1. a-SiO2 (4.1 OH/nm²), reaction O-[C3H9Si]* + Mo(NMe2)4 → O-Mo(NMe2)3* + [C3H9Si]NMe2 (Mo(NMe2)4 = tetrakis(dimethylamido)molybdenum) at a full inhibitor layer of (dimethylamino)trimethylsilane (bound by SiMe3(NMe2) + H* → SiC3H9* + C2H7N; 2.8 per nm²), 1.45 nm² cell: r²SCAN+rVV10 (remark: not checked against measurements; its electronic state is in doubt; one patch of a glass that a learned potential made; the slab has a lower form) reaction energy to the adsorbed products, relative to the separated reactants 1.14 eV
2. monoclinic hafnia, N on the O site paired with N on the O site, charge +3, spin 1/2, on the O site with 3 Hf at a mean 2.08 Å and the O site with 3 Hf at a mean 2.08 Å, about C1 symmetry, nucleus: O with 4 Hf at 2.03 to 2.32 Å, 3.59 Å from the atom with the most spin: r²SCAN on HSE06 geometries electric quadrupole interaction constant eQV_zz/h of O-17 0.91 MHz, ∫(ρ↑ − ρ↓) dV over the atom's Voronoi cell 0.012 electrons